Formula  Symmetry  System  Functional  Remark  Result
W  Im-3m  periodically ordered alloy containing 1 Pd_W per 16 W lattice sites, charge-neutral W15Pd cell with Pm-3m symmetry, uniaxial tensile loading along [100], all other stress components relaxed to zero  DFT-r2SCAN  -  true tensile stress (at 1% tensile strain) 3.48 GPa; true tensile stress (at 2.5% tensile strain) 8.23 GPa; true tensile stress (at 5% tensile strain) 15.0 GPa; true tensile stress (at 7.5% tensile strain) 20.0 GPa; true tensile stress (at 10% tensile strain) 22.7 GPa; true tensile stress (at 12.5% tensile strain) 24.1 GPa
BaTiO3  P4mm  tetragonal perovskite, [111] uniaxial tensile stress, remaining stresses relaxed to zero  RPBE  in r2SCAN the structure is unstable, or nearly so, even before it's strained; the structure may change to another form before the highest stress  true tensile stress (at 1.38% tensile strain) 1.14 GPa; true tensile stress (at 1.75% tensile strain) 1.56 GPa; true tensile stress (at 2.5% tensile strain) 2.39 GPa; true tensile stress (at 5% tensile strain) 4.31 GPa; true tensile stress (at 7.5% tensile strain) 5.48 GPa; true tensile stress (at 10% tensile strain) 5.96 GPa
CoFe  Pm-3m  under [111] uniaxial tensile stress  DFT-r2SCAN  past the first instability in PBEsol  true tensile stress (at 35% tensile strain) 30.5 GPa
Ag  Fm-3m  under [100] uniaxial tensile stress  RPBE  -  true tensile stress (at 1% tensile strain) 0.36 GPa; true tensile stress (at 2.5% tensile strain) 0.97 GPa; true tensile stress (at 5% tensile strain) 2.12 GPa; true tensile stress (at 7.5% tensile strain) 3.34 GPa; true tensile stress (at 10% tensile strain) 4.55 GPa
HfB2  P6/mmm  AlB2 structure, under uniaxial tensile stress along [2-1-10]  DFT-r2SCAN  -  true tensile stress (at 1% tensile strain) 5.71 GPa; true tensile stress (at 2.5% tensile strain) 13.6 GPa; true tensile stress (at 5% tensile strain) 25.3 GPa; true tensile stress (at 7.5% tensile strain) 35.1 GPa; true tensile stress (at 10% tensile strain) 43.2 GPa
Rh  Fm-3m  under [221] uniaxial tensile stress  RPBE  -  true tensile stress (at 1% tensile strain) 3.85 GPa; true tensile stress (at 2.5% tensile strain) 8.97 GPa; true tensile stress (at 5% tensile strain) 15.6 GPa; true tensile stress (at 7.5% tensile strain) 19.7 GPa
Mo  Im-3m  ordered alloy with As on 1 of 16 Mo sites, neutral Mo15As cell of symmetry Pm-3m, in tension along [100], other stresses relaxed  DFT-PBEsol  -  true tensile stress (at 1% tensile strain) 3.14 GPa; true tensile stress (at 2.5% tensile strain) 7.41 GPa; true tensile stress (at 5% tensile strain) 13.5 GPa; true tensile stress (at 7.5% tensile strain) 18.4 GPa; true tensile stress (at 10% tensile strain) 22.1 GPa; true tensile stress (at 12.5% tensile strain) 23.8 GPa
BP  F-43m  under [111] uniaxial tensile stress  RPBE  -  true tensile stress (at 15% tensile strain) 33.2 GPa; true tensile stress (at 17.5% tensile strain) 32.2 GPa
ZrN  Fm-3m  uniaxial tension along [111] superimposed on a constant hydrostatic pressure of 4 GPa, other stress components relaxed, stress and strain relative to the hydrostatic state  DFT-r2SCAN  past the first instability in r2SCAN  true tensile stress (at 37.5% tensile strain) 97.3 GPa; true tensile stress (at 40% tensile strain) 98.8 GPa; true tensile stress (at 42.5% tensile strain) 99.8 GPa; true tensile stress (at 45% tensile strain) 99.3 GPa; true tensile stress (at 47.5% tensile strain) 97.4 GPa
Cu  Fm-3m  ordered alloy with Ga on 1 of 16 Cu sites, neutral Cu15Ga cell of symmetry Im-3m, in tension along [110], other stresses relaxed  DFT-PBEsol  -  true tensile stress (at 8.8% tensile strain) 4.94 GPa; true tensile stress (at 10% tensile strain) 4.46 GPa
HfN  Fm-3m  under [111] uniaxial tensile stress  RPBE  past the first instability in r2SCAN  true tensile stress (at 20% tensile strain) 54.6 GPa; true tensile stress (at 22.5% tensile strain) 60.5 GPa; true tensile stress (at 25% tensile strain) 65.9 GPa; true tensile stress (at 27.5% tensile strain) 70.8 GPa; true tensile stress (at 30% tensile strain) 75.1 GPa; true tensile stress (at 32.5% tensile strain) 78.7 GPa
NbN  Fm-3m  under uniaxial strain perpendicular to (110), in-plane lattice parameters fixed  RPBE  in r2SCAN the structure is unstable, or nearly so, even before it's strained  true tensile stress (at 36% tensile strain) 43.4 GPa; true tensile stress (at 39% tensile strain) 43.2 GPa; true tensile stress (at 42% tensile strain) 42.7 GPa; true tensile stress (at 45% tensile strain) 42.1 GPa
Nb  Im-3m  under [111] uniaxial tensile stress  DFT-r2SCAN  past the first instability in r2SCAN  true tensile stress (at 30% tensile strain) 26.3 GPa; true tensile stress (at 32.5% tensile strain) 27.5 GPa; true tensile stress (at 35% tensile strain) 28.2 GPa; true tensile stress (at 36.4% tensile strain) 28.3 GPa; true tensile stress (at 37.5% tensile strain) 28.3 GPa; true tensile stress (at 40% tensile strain) 27.2 GPa
GaSb  F-43m  under uniaxial strain perpendicular to (110), in-plane lattice parameters fixed  DFT-PBEsol  -  true tensile stress (at 1.2% tensile strain) 1.15 GPa; true tensile stress (at 3% tensile strain) 2.71 GPa; true tensile stress (at 6% tensile strain) 4.93 GPa; true tensile stress (at 9% tensile strain) 6.70 GPa; true tensile stress (at 12% tensile strain) 8.11 GPa; true tensile stress (at 15% tensile strain) 9.17 GPa
Ge  Fd-3m  periodically ordered alloy containing 1 Se_Ge per 16 Ge lattice sites, cell formula Ge15Se, SG F-43m, charge 0, tensile axis [111], other σij = 0  DFT-PBEsol  -  true tensile stress (at 15% tensile strain) 9.80 GPa; true tensile stress (at 17.5% tensile strain) 9.89 GPa; true tensile stress (at 20% tensile strain) 9.87 GPa; true tensile stress (at 22.5% tensile strain) 9.18 GPa
CdS  P63mc  hexagonal wurtzite, tensile loading parallel to [0001], cell otherwise free to deform  RPBE  -  true tensile stress (at 13.1% tensile strain) 6.62 GPa; true tensile stress (at 13.8% tensile strain) 6.60 GPa; true tensile stress (at 14.4% tensile strain) 6.41 GPa; true tensile stress (at 15% tensile strain) 6.14 GPa
TiAl  P4/mmm  L1₀ structure, [101] tensile loading, all other stress components relaxed  DFT-PBEsol  -  true tensile stress (at 1% tensile strain) 1.85 GPa; true tensile stress (at 2.5% tensile strain) 4.16 GPa; true tensile stress (at 5% tensile strain) 7.44 GPa; true tensile stress (at 7.5% tensile strain) 10.0 GPa; true tensile stress (at 10% tensile strain) 11.9 GPa; true tensile stress (at 12.5% tensile strain) 13.0 GPa
Ru2Al3  I4/mmm  Os2Al3-type structure, in tension along [110], other stresses relaxed  RPBE  past the first instability in r2SCAN  true tensile stress (at 10% tensile strain) 20.4 GPa; true tensile stress (at 12.5% tensile strain) 23.3 GPa; true tensile stress (at 15% tensile strain) 25.5 GPa; true tensile stress (at 17.5% tensile strain) 27.1 GPa; true tensile stress (at 20% tensile strain) 28.3 GPa; true tensile stress (at 22.5% tensile strain) 29.0 GPa
LiF  Fm-3m  under [100] uniaxial tensile stress  RPBE  past the first instability in r2SCAN  true tensile stress (at 10% tensile strain) 3.17 GPa; true tensile stress (at 10.6% tensile strain) 3.23 GPa; true tensile stress (at 11.2% tensile strain) 3.27 GPa; true tensile stress (at 11.9% tensile strain) 3.31 GPa; true tensile stress (at 12.5% tensile strain) 3.35 GPa; true tensile stress (at 13.8% tensile strain) 3.38 GPa
Ru  P63/mmc  periodically ordered alloy containing 1 Nb_Ru per 16 Ru lattice sites, cell formula Ru15Nb, SG P-6m2, charge 0, tensile axis [0001], other σij = 0  DFT-r2SCAN  -  true tensile stress (at 1% tensile strain) 5.44 GPa; true tensile stress (at 2.5% tensile strain) 13.1 GPa; true tensile stress (at 5% tensile strain) 24.0 GPa; true tensile stress (at 7.5% tensile strain) 33.0 GPa; true tensile stress (at 8.8% tensile strain) 36.4 GPa; true tensile stress (at 10% tensile strain) 38.9 GPa
CoSi  P213  B20 structure, uniaxial tension along [100]  DFT-r2SCAN  -  true tensile stress (at 1% tensile strain) 3.13 GPa; true tensile stress (at 2.5% tensile strain) 7.42 GPa; true tensile stress (at 5% tensile strain) 13.0 GPa; true tensile stress (at 7.5% tensile strain) 17.1 GPa; true tensile stress (at 10% tensile strain) 19.7 GPa; true tensile stress (at 12.5% tensile strain) 21.5 GPa
Ni2Si  Pnma  Co2Si-type, b < a < c, uniaxial tension along [100], all other stress components relaxed  RPBE  -  true tensile stress (at 1% tensile strain) 0.98 GPa; true tensile stress (at 2.5% tensile strain) 2.07 GPa; true tensile stress (at 3.8% tensile strain) 2.71 GPa; true tensile stress (at 4.4% tensile strain) 2.90 GPa; true tensile stress (at 5% tensile strain) 3.07 GPa; true tensile stress (at 6.2% tensile strain) 3.15 GPa
Si2N2O  Cmc21  sinoite structure, axes c < b < a, in tension along [001], other stresses relaxed  RPBE  -  true tensile stress (at 1% tensile strain) 3.02 GPa; true tensile stress (at 2.5% tensile strain) 7.55 GPa; true tensile stress (at 5% tensile strain) 14.9 GPa; true tensile stress (at 7.5% tensile strain) 22.0 GPa; true tensile stress (at 10% tensile strain) 28.5 GPa; true tensile stress (at 12.5% tensile strain) 34.1 GPa
NiSi  Pnma  MnP-type phase, cell edges b < a < c, uniaxial strain ⊥ (001), laterally clamped  RPBE  not well converged with the k-mesh, so an early peak may not be real; past the first instability in r2SCAN  true tensile stress (at 22.5% tensile strain) 20.2 GPa; true tensile stress (at 23.2% tensile strain) 20.4 GPa; true tensile stress (at 24% tensile strain) 20.8 GPa; true tensile stress (at 27% tensile strain) 23.1 GPa; true tensile stress (at 27.8% tensile strain) 23.6 GPa; true tensile stress (at 28.5% tensile strain) 24.1 GPa
TiB2  P6/mmm  AlB2 structure, under uniaxial tensile stress along [0001]  DFT-PBEsol  past the first instability in r2SCAN  true tensile stress (at 27.5% tensile strain) 64.1 GPa; true tensile stress (at 30% tensile strain) 65.3 GPa; true tensile stress (at 32.5% tensile strain) 66.0 GPa; true tensile stress (at 35% tensile strain) 66.0 GPa; true tensile stress (at 37.5% tensile strain) 65.4 GPa; true tensile stress (at 40% tensile strain) 64.4 GPa
GaN  F-43m  under [100] uniaxial tensile stress  DFT-r2SCAN  -  true tensile stress (at 15% tensile strain) 34.5 GPa; true tensile stress (at 17.5% tensile strain) 40.8 GPa; true tensile stress (at 20% tensile strain) 47.0 GPa; true tensile stress (at 22.5% tensile strain) 52.7 GPa; true tensile stress (at 25% tensile strain) 58.1 GPa; true tensile stress (at 27.5% tensile strain) 62.7 GPa
Y2O3  Ia-3  cubic bixbyite, relaxed uniaxial tension in the [100] direction  RPBE  past the first instability in r2SCAN  true tensile stress (at 20% tensile strain) 32.9 GPa; true tensile stress (at 20.6% tensile strain) 33.3 GPa; true tensile stress (at 21.2% tensile strain) 33.6 GPa
MoSi2  P6222  C40 structure, uniaxial tension along [0001], all other stress components relaxed  RPBE  treated as a metal, though r2SCAN gives it a small gap; past the first instability in r2SCAN  true tensile stress (at 15% tensile strain) 28.0 GPa; true tensile stress (at 17.5% tensile strain) 30.0 GPa; true tensile stress (at 20% tensile strain) 31.6 GPa; true tensile stress (at 22.5% tensile strain) 32.7 GPa; true tensile stress (at 25% tensile strain) 33.3 GPa; true tensile stress (at 27.5% tensile strain) 33.4 GPa
IrO2  P42/mnm  rutile structure, uniaxial tensile stress along [001]  DFT-PBEsol  -  true tensile stress (at 1% tensile strain) 5.21 GPa; true tensile stress (at 2.5% tensile strain) 13.2 GPa; true tensile stress (at 5% tensile strain) 26.4 GPa; true tensile stress (at 7.5% tensile strain) 38.8 GPa; true tensile stress (at 10% tensile strain) 49.7 GPa; true tensile stress (at 12.5% tensile strain) 56.1 GPa
RuO2  P42/mnm  rutile structure, uniaxial tensile stress along [100]  DFT-r2SCAN  run without spin, though a magnetic state lies lower at the highest stress  true tensile stress (at 1% tensile strain) 1.01 GPa; true tensile stress (at 2.5% tensile strain) 2.73 GPa; true tensile stress (at 5% tensile strain) 6.20 GPa; true tensile stress (at 7.5% tensile strain) 10.5 GPa; true tensile stress (at 10% tensile strain) 15.6 GPa; true tensile stress (at 12.5% tensile strain) 21.2 GPa
TiN  Fm-3m  periodically ordered alloy containing 1 Cu_Ti per 8 Ti lattice sites, cell formula Ti7CuN8, SG R3m, charge 0, tensile axis [100], other σij = 0  RPBE  the cell distorts with no load, and only one orientation of that was followed  true tensile stress (at 1% tensile strain) 2.84 GPa; true tensile stress (at 2.5% tensile strain) 6.79 GPa; true tensile stress (at 5% tensile strain) 12.1 GPa; true tensile stress (at 6.2% tensile strain) 13.7 GPa; true tensile stress (at 7.5% tensile strain) 14.7 GPa; true tensile stress (at 8.2% tensile strain) 14.8 GPa
CoAl  Pm-3m  uniaxial tension along [111] superimposed on a constant hydrostatic pressure of 4 GPa, other stress components relaxed, stress and strain relative to the hydrostatic state  DFT-PBEsol  -  true tensile stress (at 1% tensile strain) 3.70 GPa; true tensile stress (at 2.5% tensile strain) 8.62 GPa; true tensile stress (at 5% tensile strain) 15.4 GPa; true tensile stress (at 7.5% tensile strain) 20.6 GPa; true tensile stress (at 10% tensile strain) 24.6 GPa; true tensile stress (at 12.5% tensile strain) 27.6 GPa